Calculated properties

tetragonal Cd1 P2 Si1 in No. 122, +2.4% uniaxial strain along [110]
functional: r2SCAN+D4
mean high-frequency relative permittivity: 9.652
long-wavelength refractive index n$_{∞}$ averaged over polarisation directions: 3.107
measured: unstrained Cd1 P2 Si1 (I-42d): refractive index = 3.379 (at 632.8 nm, along c, 300 K)